| compound | symmetry | system | theory | remark | ionization energy [eV] |
|---|---|---|---|---|---|
| Bi2PV3C6 | - | two-dimensional structure | DFT-PBEsol | doubtful | 5.92 |
| Sc2AlN3(100) surface | Cmc2_1 | film thickness 10.6 Å | DFT-PBE | - | 2.32 |
| ordered GeS1.4Se0.6 | - | two-dimensional structure | DFT-PBEsol | doubtful | 5.77 |
| cerussite (PbCO3) | Pnma | (001) surface, film thickness 12.8 Å | DFT-PBE | - | 5.90 |
| ordered WSe0.5Te1.5 | C2/m | two-dimensional structure, number of layers: 2 | rev-vdW-DF2 | - | 4.71 |
| ordered Cd0.25Zn0.75S | - | film with its surfaces parallel to the (11-20) planes, thickness ≈ 8 Å, indices referred to the ordered cell | PBE+D3 | - | 6.20 |
| rocksalt NaBr(110) surface | Fm-3m | film thickness 12.6 Å | DFT-PBEsol | - | 5.98 |
| WMoSe4 | - | neutral Mo vacancy in a sheet, 36-atom cell | DFT-PBEsol | - | 4.93 |
| Sn2GeSe6 | P-31m | two-dimensional structure, number of layers: 2 | HSE06@PBE | - | 6.23 |
| LaSiGeTaO8(100) surface | I-4m2 | film thickness 6.9 Å | HSE06@PBE | - | 8.24 |
| Ga3As2Sb | P3m1 | (11-20) surface, 6.2 Å film | PBE+D3(BJ) | - | 4.83 |
| Ga2Al2GeO8(001) surface | C2/m | film thickness 22.9 Å | DFT-PBEsol | - | 6.76 |